With r²SCAN, we obtain for a (100)-oriented orthorhombic AuCsO surface (Cmcm) (5.8 Å film) a VBM depth below vacuum of 2.73 eV.
Calculations on a (11-20)-oriented trigonal GeSi3 surface (P3m1) (15.6 Å film, hydrogen-capped) with GGA-PBEsol yield a VBM depth below vacuum of 4.39 eV.
Calculations on a (110)-oriented GaP surface (3.8 Å film) with GGA-PBE yield a VBM depth below vacuum of 5.65 eV. Experimentally, it has an ionisation energy of 5.98 eV (single crystal, (110) face, 1x1 surface).
Calculations on a (010)-oriented film of Al2GaN3 (about 14 Å thick ({110} on the underlying cubic axes), with Y for the outermost Al) with GGA-PBE yield a VBM depth below vacuum of 2.88 eV.
Calculations on a (11-20)-oriented trigonal Al2GaAsSb2 surface (P3m1) (8.6 Å film) with GGA-PBEsol yield a VBM depth below vacuum of 4.92 eV.
With r²SCAN, we obtain for a (11-20)-oriented rhombohedral InAlO3 surface (R3c) (7.7 Å film) a VBM depth below vacuum of 6.78 eV.
With GGA-PBE, we obtain for a (11-20)-oriented trigonal Si2CGe surface (P3m1) (7.1 Å film) a VBM depth below vacuum of 4.72 eV.
With r²SCAN, we obtain for a (010)-oriented monoclinic HfZnNa2O4 surface (C2/m) (7.8 Å film) a VBM depth below vacuum of 4.25 eV.
Calculations on a (110)-oriented cubic LiNaSiH6 surface (F-43m) (10.0 Å film) with PBE+D3(BJ) yield a VBM depth below vacuum of 4.78 eV.
Calculations on the (010) surface of ZnCd2Hg3S3Te3 (Cm) (6.5 Å film) with GGA-PBEsol yield a VBM depth below vacuum of 5.34 eV.
With HSE, we obtain for a (11-20)-oriented CuPt-ordered GaInSb2 surface (9.1 Å film) a VBM depth below vacuum of 4.93 eV.
With optB88-vdW, we obtain for an atomically thin sheet of monoclinic W3S4Se2 (Cm) (2 layers) (remark: doubtful) a VBM depth below vacuum of 4.82 eV.
With HSE06@PBE, we obtain for an atomically thin sheet of monoclinic MoWS2Se2 (Cm) (1 layer) a VBM depth below vacuum of 5.60 eV.
With HSE06@PBE, we obtain for the (110) surface of 3C-SiC (F-43m) (6.2 Å film, hydrogen-capped) a VBM depth below vacuum of 5.77 eV.
With GGA-PBEsol, we obtain for a (001)-oriented cubic ZrOS surface (11.4 Å film) a VBM depth below vacuum of 4.78 eV.
With PBE+D3(BJ), we obtain for a (10-10)-oriented trigonal Zn5MgO6 surface (P31m) (9.9 Å film) a VBM depth below vacuum of 6.32 eV.
Calculations on a (11-20)-oriented rhombohedral Al3GaPAs3 surface (R3m) (8.0 Å film) with GGA-PBE yield a VBM depth below vacuum of 5.34 eV.
Calculations on an atomically thin sheet of monoclinic Ge2SiP3 (Cm) (1 layer) with RPBE+D3 yield a VBM depth below vacuum of 5.58 eV.
Calculations on a (010)-oriented monoclinic SnAg3P7 surface (P2_1/m) (11.0 Å film) with r²SCAN+D3(BJ) yield a VBM depth below vacuum of 5.24 eV.
Calculations on the (100) surface of SnSi2CGe2 (Imm2) (3.8 Å film) with LDA yield a VBM depth below vacuum of 5.15 eV.
With GGA-PBEsol, we obtain for a (10-10)-oriented trigonal TlCsI2 surface (P-3m1) (13.5 Å film) a VBM depth below vacuum of 5.57 eV.
With HSE, we obtain for an atomically thin sheet of monoclinic GaCuBr4 (P2/m) (2 layers) a VBM depth below vacuum of 6.29 eV.
Calculations on a (010)-oriented orthorhombic In3P2As surface (Imm2) (12.8 Å film) with HSE yield a VBM depth below vacuum of 5.43 eV.
With HSE06@PBE, we obtain for a (110)-oriented zinc-blende GaN surface (11.1 Å film) a VBM depth below vacuum of 6.63 eV. In experiments on GaN (P63mc), the ionisation energy is 7.5 eV (p-type; sum of electron affinity and band gap).
With HSE06@PBE, we obtain for an atomically thin sheet of orthorhombic In4Se3S (Pmn2_1) (2 layers) (remark: doubtful) a VBM depth below vacuum of 6.22 eV.
Calculations on the (001) surface of Na4IrO4 (I4/m) (4.8 Å film) with GGA-PBE yield a VBM depth below vacuum of 3.55 eV.
Calculations on an atomically thin sheet of Pt3SSe5 with LDA (remark: doubtful) yield a VBM depth below vacuum of 6.23 eV.
Calculations on a (010)-oriented monoclinic Al2Se3 surface (Cc) (6.7 Å film) with GGA-PBEsol yield a VBM depth below vacuum of 5.80 eV.
Calculations on the (010) surface of MgZn2Se3 (Imm2) (6.1 Å film) with GGA-PBE yield a VBM depth below vacuum of 6.12 eV.
With GGA-PBE, we obtain for a (11-20)-oriented wurtzite BN surface (11.5 Å film) a VBM depth below vacuum of 6.70 eV.
Calculations on a (11-20)-oriented ilmenite NaSbO3 surface (10.7 Å film) with r²SCAN yield a VBM depth below vacuum of 7.34 eV.
Calculations on a (11-20)-oriented rhombohedral AlBiO3 surface (R3c) (8.1 Å film) with r²SCAN yield a VBM depth below vacuum of 5.47 eV.